{"compound": "Pb2Ta", "space_group": "Fddd", "system": "+1% [010] uniaxial strain", "method": "vdW-DF2", "electronic density of states near the Fermi level (within about 0.4 eV) [states/eV per atom]": 0.563}
{"compound": "iron selenide", "space_group": "R-3m", "method": "DFT (PBEsol)", "electronic density of states near the Fermi level (within about 0.4 eV) [states/eV per atom]": 0.784, "maximum zone-centre phonon frequency ω_max of the modelled cell [cm⁻¹]": 217.5, "maximum site-projected spin moment [μ_B]": 2.749}
{"compound": "GaIn5P2As4", "space_group": "P4mm", "system": "P = 4.5 GPa", "method": "HSE12s", "electronic density of states near the Fermi level (within about 0.4 eV) [states/eV per atom]": 0.374}
{"compound": "Ti2Ru4Ni2Al3Si", "space_group": "I4mm", "system": "-1% biaxial strain in the (001) plane", "method": "r2SCAN meta-GGA", "electronic density of states near the Fermi level (within about 0.4 eV) [states/eV per atom]": 0.332, "strain energy per atom [meV per atom]": 3.867, "avg. in-plane stress (+ = tension) [GPa]": -4.501}
{"compound": "Cr3Nb3C2N4", "space_group": "P3m1", "method": "MS-B86bl", "electronic density of states near the Fermi level (within about 0.4 eV) [states/eV per atom]": 0.410, "electron spin polarization in an energy window around EF [%]": 26.04, "maximum site-projected spin moment [μ_B]": 2.813}
{"compound": "Pd4Ni4PtFeV2", "space_group": "P1", "method": "HSE06 hybrid DFT", "remark": "doubtful: the cell isn't fully relaxed", "electronic density of states near the Fermi level (within about 0.4 eV) [states/eV per atom]": 0.249, "electron spin polarization in an energy window around EF [%]": -3.29, "maximum site-projected spin moment [μ_B]": 3.624}
{"compound": "SnTaHf2S8", "space_group": "P3m1", "method": "DFT-LDA", "electronic density of states near the Fermi level (within about 0.4 eV) [states/eV per atom]": 0.209}
{"compound": "In8IrCu3", "space_group": "Pm-3m", "system": "P = 1.5 GPa", "method": "HISS", "remark": "doubtful", "electronic density of states near the Fermi level (within about 0.4 eV) [states/eV per atom]": 0.343}
{"compound": "Rh2UGe2", "space_group": "I4/mmm", "system": "+2.4% strain along the [100] axis, no transverse cell relaxation", "method": "PBEsol+SOC", "electronic density of states near the Fermi level (within about 0.4 eV) [states/eV per atom]": 1.426, "maximum site-projected spin moment [μ_B]": 1.652, "magnitude of the largest atomic orbital magnetic moment [μ_B]": 2.798}
{"compound": "Sc3Ba7N2", "space_group": "I4/mmm", "system": "with the lattice vectors of Ba7Bi3N2", "method": "r2SCAN meta-GGA", "electronic density of states near the Fermi level (within about 0.4 eV) [states/eV per atom]": 1.641}
{"compound": "SnNbHfS6", "space_group": "P-31m", "method": "r2SCAN+D3(BJ)", "electronic density of states near the Fermi level (within about 0.4 eV) [states/eV per atom]": 0.357, "relative energy vs. P312 ordering [meV per atom]": 7.512}
{"compound": "Ga3Al5N7Sb", "space_group": "P3m1", "method": "AM05", "electronic density of states near the Fermi level (within about 0.4 eV) [states/eV per atom]": 0.078}
{"compound": "BiCu2Ca2Sb", "space_group": "P-4m2", "method": "optB86b-vdW", "electronic density of states near the Fermi level (within about 0.4 eV) [states/eV per atom]": 0.076}
{"compound": "Fe7Nb6", "space_group": "R-3m", "method": "DFT (PBEsol)", "electronic density of states near the Fermi level (within about 0.4 eV) [states/eV per atom]": 1.195, "electron spin polarization in an energy window around EF [%]": -7.10, "maximum site-projected spin moment [μ_B]": 1.257}
{"compound": "Pb5Se6", "space_group": "R-3m", "method": "rev-vdW-DF2", "electronic density of states near the Fermi level (within about 0.4 eV) [states/eV per atom]": 0.496}
{"compound": "Ta2Sn3Te10", "space_group": "P-3m1", "system": "+3% biaxial strain in the (0001) plane, other dimensions held", "method": "HSE06+D3(BJ)", "electronic density of states near the Fermi level (within about 0.4 eV) [states/eV per atom]": 0.335}